r²SCAN + one-dimensional multiphonon theory with HSE06 coupling run on rutile TiO2 (P42/mnm), vacancy of Ti, net spin 1 μB at charge -1 and 0 μB at charge -2, in a metastable form at charge -2 (remark: one charge is never the lowest (negative U); depends on the cell's size; the host also self-traps holes; from an extrapolated curve; near or past the s-wave limit, so it only shows fast capture; such values missed their lab check badly, and real capture can be far faster) finished: direct multiphonon hole capture cross-section at 300 K, charge state -2 = 6.5e-15 cm²
HISS run on c-Si, complex of substitutional Au and a Na interstitial, total magnetic moment 0 μB for q = 0 and 1 μB for q = -1, metastable configuration at q = 0 (remark: the spin is unsure; a lower electronic state was found; such values missed their lab check) finished: relaxation energy in charge state 0, from the equilibrium geometry of charge state -1 = 0.22 eV, S (q = 0, from the q = -1 geometry) = 12, effective mode energy in charge state 0, one-dimensional 0/-1 configuration coordinate = 18 meV, relaxation energy in charge state -1, from the equilibrium geometry of charge state 0 = 0.14 eV, S (q = -1, from the q = 0 geometry) = 9.7, effective mode energy in charge state -1, one-dimensional 0/-1 configuration coordinate = 15 meV
rev-vdW-DF2 run on Al/Ru-terminated RuAl(110) with adsorbed CH₃O finished: nearest surface Al distance from adsorbate O = 1.97 Å, nearest surface Ru distance from adsorbate O = 2.34 Å, C–H bond distance in the adsorbate = 1.10 Å, C–O bond distance in the adsorbate = 1.45 Å
LAK on r²SCAN geometries run on diamond (Fd-3m) with Ge_C defects at a concentration of 5.5×10²¹ cm⁻³ (site fraction 3.12%), periodically repeated neutral dopants, lattice constants fixed at the undoped r2SCAN values, no SOC (remark: not checked against measurements) finished: VBM shift upon doping, with host-core alignment = 0.384 eV, spectral weight retained by the valence band edge = 84 %, VBM weight on Ge = 9.4 %, shift of the conduction band minimum on doping, referenced to the host atomic cores = 0.004 eV, band-unfolding weight of the CBM state = 92 %, Ge contribution to the conduction band minimum = 7.4 %
RPBE//r²SCAN+rVV10 run on GaF3(01-12) at its fivefold site, ligand transfer F* + NbCl5 → Cl* + NbFCl4, which hands Cl to a top Ga atom (originally bonded to 5 F), 2.01 nm² cell (remark: r2SCAN+rVV10 missed its lab check on barriers; a lower path may exist; a more strongly bound state lies off this path; no saddle was found; the ligand ends on another atom) finished: effective activation energy E_a,eff (largest uphill climb from any state to a later one, desorption included) = 0.00 eV
DFT (r2SCAN) run on amorphous In-Ga-Zn-O (In:Ga:Zn = 5:1:6), Zn atom (bonded to 5 O; 2.78 Å from the defect) at an O vacancy holding one H (charge -1; as H on metal; the missing O was bonded to 1 In and 2 Zn; nearest metals Zn at 1.9 Å, Zn at 2.0 Å, In at 2.4 Å, In at 2.7 Å and Zn at 2.8 Å) (remark: such values missed their lab check; a learned potential made the glass; metals trap two of the electrons, and in HSE06 such forms are almost never as stable as charge +1) finished: ⁶⁷Zn NQCC (C_Q) = -22.9 MHz, quadrupolar asymmetry = 0.68
r²SCAN ΔSCF on r²SCAN+rVV10 geometries run on α-cristobalite SiO₂(101) slab with single (Q3) silanols at a coverage of 4.9 nm⁻², surface O atom (bonded to H and Si, and to Fe of the adsorbate; level with the adsorbate-free surface's top heavy atom) beside the adsorbed product of the step O-Fe(C5H5)* + HCOOH → O-Fe(O2CH)* + CpH (earlier: FeCp2 binds at O-H and loses Cp as CpH), at a coverage of 0.61/nm² (remark: its lab check passed, but had no case like this; the product may have lower forms; less sure, as electrons probably drifted into a level that the hole pulls down) finished: BE(O 1s) relative to E_vac of the surface prior to adsorption (single-line experimental calibration) = 539.52 eV, O 1s relative binding energy (substrate line set to zero) = 1.55 eV, core-hole screening contribution to the O 1s BE shift relative to the substrate signal = 0.24 eV
DFT (r2SCAN) run on Bi on Ta's site in amorphous TaB2, mean over sites (remark: not checked against measurements; a learned potential made the glass; only 1 site gave a value; sites were chosen for an easy hop of the host's atom) finished: difference in vacancy-mediated diffusion activation energy from Ta self-diffusion, taken as barrier difference less vacancy binding energy = -1.24 eV
r²SCAN+rVV10 run on clean Pd(111), surface Pd atom (bonded to 9 Pd, and to Hf of the adsorbate; level with the adsorbate-free surface's top heavy atom; one of 2 alike) beside intact adsorbed Hf(NMe2)4, at a coverage of 0.95/nm² finished: smallest bonded Pd–Pd distance = 2.73 Å, maximum bond distance r_max(Pd–Pd) = 2.80 Å, Pd(surface)-Hf(adsorbate) bond distance = 2.75 Å
r²SCAN+rVV10 run on ClF₃/GaN(0001) with NH₂ and NH₃ on the top-layer Ga atoms in a 3:1 ratio, not dissociated, surface concentration 0.95E14 cm-2 (remark: the slab has an unscreened polarization field; at best metastable, as a reacted form is lower in r2SCAN+rVV10) finished: minimum Cl-N distance between adsorbate Cl and surface N = 2.18 Å, shortest H-bond distance r(H···F), surface N-H donor = 1.85 Å, maximum change in Cl–F bond length upon adsorption = 0.131 Å
r²SCAN+rVV10 run on dimerized Ge(100)-(2×1), θ(H) = 1 ML, one H on every dimer atom, reaction Ge-H* + Ti(OiPr)4 → Ge-Ti(OiPr)3* + iPrOH (ligand exchange on a hydrogen-ended surface), in-plane supercell area 1.28 nm² (remark: not checked against measurements; crowded by its periodic images; the saddle may be that of another motion) finished: activation barrier relative to the adsorbed state = 0.82 eV, apparent barrier referenced to separated reactants = 0.03 eV, E_a,rev (from adsorbed products) = 0.42 eV
r²SCAN+rVV10 run on (101̄0)-oriented AlN with one Al–NH₂ bond per surface Al and one N–H bond per surface N, etch step *Al + *NH + HCl(g) + H2O(g) → *Al-Cl + *NH-H + H2O(g) (HCl splitting its H-Cl bond over Al and NH, with H2O as the proton's relay), A_cell = 0.93 nm² finished: post-reaction outward dipole of the simulation cell minus that of the pre-reaction surface (any gas-phase product excluded) = -0.30 e Å
r²SCAN with HSE06 band edges run on c-BAs, N substitutional on As (remark: unreliable, as a larger cell changes the relaxation energy greatly) finished: relaxation energy for hole capture in charge state -1 = 0.51 eV, average vibrational quantum for hole capture by a center of charge -1 = 43 meV
HSE06 on r²SCAN geometries run on amorphous Ga-Zn-O with Ga:Zn = 5:1, Ga atom (bonded to 4 O and 1 H; to 5 O without the defect; 1.78 Å from the defect) at an O vacancy holding one H (charge +1; as H on metal; the missing O was bonded to 3 Ga; nearest metals Ga at 1.8 Å, Ga at 1.8 Å, Ga at 2.0 Å, Zn at 2.9 Å and Ga at 3.0 Å) (remark: such values missed their lab check; a learned potential made the glass) finished: ⁷¹Ga quadrupolar coupling constant C_Q = 25.4 MHz
r²SCAN with a full core hole run on InGaZnO₄ (amorphous, low density, 5.53 g/cm³), O atom (neighbours Ga at 1.81 Å (which has 4 O), Zn at 2.11 Å (4 O), In at 2.24 Å (4 O), In at 2.49 Å (5 O); 2.14 Å from the defect) at an O vacancy (charge +2; the missing O was bonded to 2 In and 1 Ga; nearest metals In at 2.2 Å, Ga at 2.3 Å, In at 2.4 Å, In at 3.3 Å and Ga at 3.6 Å) (remark: such values missed their lab check; a learned potential made the glass) finished: O K-edge XAS onset shift vs. the same atom in the defect-free structure = -0.24 eV, ΔE_centroid (O K-edge XAS, relative to the same atom without the defect) = -0.19 eV
rev-vdW-DF2 run on clean (100) facet of MgO, ordered monolayer of the alcohol C8H18O (R-OH → RO* + H*, R = octyl, H* on a surface anion), Γ = 3.79 molecules nm⁻², 1/cell (remark: this kind of calculation missed its lab check; such tilts were far too large; protons moved, so the layer isn't quite the equation's product) finished: cant angle of the chains from the surface normal = 49 °
harmonic transition-state theory on optB88-vdW//rev-vdW-DF2 run on MoO₂F₂* → MoO₂F* + F* on Mo(110) precovered with 10.7 F/nm², slab cell with a surface area of 1.12 nm² (remark: the same calculation in rev-vdW-DF2 missed its lab check on clean surfaces' barriers; the layer rearranges into a higher form than its reference, and a lower one may exist; the layer has a lower arrangement that the search missed; the saddle has no imaginary mode on a rigid slab; an earlier saddle may be higher; may be too fast, as any rise to the separated fragments isn't counted) finished: log10 of the forward rate constant in s⁻¹ at 200 °C = 11.2, log10 of the forward rate constant in s⁻¹ at 300 °C = 11.4, log10 of the forward rate constant in s⁻¹ at 400 °C = 11.5
PBE0-D3(BJ)/SMD//B3LYP-D4 run on F⁻-mediated splitting of InF₂(H₂O)-NHIn(OH)₂(H₂O) (InN model cluster) at its In–N bond under aqueous conditions, with 3 extra explicit water molecules and 1 M etchant, route where the new group first attaches to the metal (remark: this method missed its lab check; includes the metal's uptake of water; the metal may hold too few waters; forms with a further bridge, which can be much lower, were left out) finished: G_rel of the reactant complex (RC) at 25 °C, with the infinitely separated reactants set to zero = -26.6 kJ mol⁻¹, free energy of the In–F bond-forming transition state TS1 relative to the isolated reactants at 25 °C = 2.3 kJ mol⁻¹, G(intermediate) − G(separated reactants) at 25 °C (bond intact, new non-aqua ligand on the metal) = -34.4 kJ mol⁻¹, ΔG_TS2 relative to the free reactants (In-N breaking, T = 25 °C) = 39.8 kJ mol⁻¹, free energy of the product complex with respect to the isolated reactants at 25 °C = -36.6 kJ mol⁻¹
hybrid DFT (HSE06) run on HfO2/SiO2 on Si(110), Hf atom (bonded to 6 O at 2.00 to 2.75 Å; 1.9 Å from the defect's centre; 5.1 Å into the amorphous HfO2 from the SiO2/HfO2 interface nearest the channel's upper face) at an O vacancy (charge 0; 4.8 Å into the amorphous HfO2 from the SiO2/HfO2 interface nearest the channel's upper face) in a stack (remark: one small model of the interface) finished: ground-state IAO charge of Hf = 1.14 e
hybrid DFT (HSE06) run on α-Al2O3 (R-3c), F on O's site next to Zn on Al's site, charge +1, spin 1/2, about C1 symmetry, nucleus: Al with 6 O at 1.83 to 1.99 Å, 1.91 Å from the atom with the most spin (remark: the isotropic part lacks core polarization) finished: ²⁷Al Fermi contact coupling A_iso = -21.4 MHz, ²⁷Al dipolar hyperfine coupling b (A_∥ = a_iso + 2b) = 0.93 MHz
PBEsol on HSE06 geometries run on ZrSiO₄ (No. 141), complex of an Al substitutional on Si and a H interstitial, charge +1, spin 1/2, about C1 symmetry, nucleus: Al with 4 O at 1.68 to 1.81 Å, part of the defect, 1.81 Å from the atom with the most spin finished: ²⁷Al nuclear quadrupole coupling constant (NQCC) = -17.0 MHz, net unpaired spin inside the atomic Voronoi polyhedron = -0.002 electrons
r²SCAN+rVV10 run on unsupported (010) nanosheet comprising 6 cationic layers of m-ZrO₂ (P21/c), with 1 × (3 O → 2 N) substitution on each surface per 27 Å² cell (remark: not checked against measurements) finished: surface stress f along the 5.13 Å cell axis (f > 0 for tension) = -5.31 N/m, surface stress perpendicular to the 5.13 Å cell edge (tensile positive) = -2.76 N/m, magnitude of the surface shear stress along the 5.13 Å cell edge = 2.83 N/m
DFT (r2SCAN) run on single interstitial Ni atom in a-As₂Se₃, q = -1, average of the lowest-energy sites of the cells (remark: a learned potential made the glass; the guest binds to a flaw of the glass in some cells) finished: Bader charge of Ni = 0.23 e, M_tot = 1 Bohr magnetons
DFT (r2SCAN) run on Ti2N (P42/mnm), B migration by the interstitial mechanism, at the highest saddle for diffusion along [001], B next to 4 Ti and 4 N (remark: rough, from a coarse k-mesh) finished: relaxation volume = 5.3 Å^3
DFT (LDA) run on calcium- and zirconium-codoped wurtzite AlN, with 16.7% and 16.7% of cation sites occupied, respectively, film orientation (0001), biaxial strain -2%, one Al₃₂Ca₈Zr₈N₄₈ SQS, switching path: uniform, via layered hexagonal (remark: not checked against measurements) finished: polarization reversal barrier = 386.2 meV per formula unit, ΔE between final and initial polarization states, E_final − E_initial, with dopants kept on their original sites = -16.6 meV per formula unit, spontaneous polarisation along c, taken as half the switched charge = 123.3 μC/cm2
r²SCAN+rVV10 run on clean Ru(0001), loss peak (mostly the C-O stretch of O bonded to C and Ru) in the infrared difference spectrum (after less before, reacting groups only, field normal to the surface, 20 cm-1 line width) of the step W(CO)5* → W(CO)4* + CO* (earlier: W(CO)6 dissociates at its bond to CO), 1.0 nm² per periodic cell (remark: not checked against measurements; the product may have lower forms) finished: IR intensity loss per cell (equivalent single line of the same peak height) = 1.6 km/mol
harmonic transition-state theory on RPBE//rev-vdW-DF2 run on formation of ring-opened SiN(C(CH₃)(NCH₃))(CH₃)* from cyclo[C(CH₃)N(CH₃)SiN(CH₃)]* on Co(0001) finished: log10 of the forward rate constant in s⁻¹ at 200 °C = 8.9, log10 of the forward rate constant in s⁻¹ at 300 °C = 9.6, log10 of the forward rate constant in s⁻¹ at 400 °C = 10.1, common logarithm of the rate constant of the back reaction in s⁻¹ at 300 °C = 1.2
optB86b-vdW run on bilayer of H-WSTe (S-W-Te from the bottom) in AbA CaC stacking, stacking listed bottom to top, anions in uppercase (remark: not checked against measurements; rough, as the gap is nearly or fully closed) finished: calculated band gap E_g = 0.05 eV
TASK on r²SCAN+rVV10 geometries run on ferroelectric o-phase (Pca21) Hf₀.₅Zr₀.₅O₂ (001) layer between two grounded Mo (110) contacts, 8 cation planes, ordered alloy film, bcc Mo strained in-plane to the film, monodomain with abrupt interfaces, P from cubic fluorite, top electrode's first atomic layer swapped entirely for W, down-polarized (away from the top interface) (remark: not checked against measurements) finished: E_z in the film (+z along the out-of-plane polarization) = 0.4 MV/cm
HISS run on one added water molecule (whole or as two hydroxyls) in amorphous Ga-Zn oxide (Ga:Zn = 1:2), at a site beside a void where it rests at charge 0 as two hydroxyls, with O bonded to Ga at 1.92 Å, Zn at 2.00 Å, Zn at 2.19 Å, and O bonded to Ga at 1.86 Å, Zn at 1.95 Å (remark: a learned potential made the glass; not checked against measurements, and a related check on crystals missed; one site in one model) finished: reaction energy for dissociation of the molecule into two hydroxyls = -0.27 eV
r²SCAN+rVV10 run on single silicon atom on the (100) face of nickel (remark: this method missed its lab check on barriers) finished: adatom migration barrier for hopping in the most favorable direction = 1.034 eV, exchange diffusion barrier with a surface atom = 0.918 eV
rev-vdW-DF2 run on reaction Hf(N(CH3)2)2(NH2)(Cp)* → Hf(HN(CH3)2)(N(CH3)2)Cp(NH)* on Hf/N-terminated HfN(100) (remark: this method missed its lab check; a much lower path may exist) finished: transition-state energy relative to the adsorbed reactant = 1.75 eV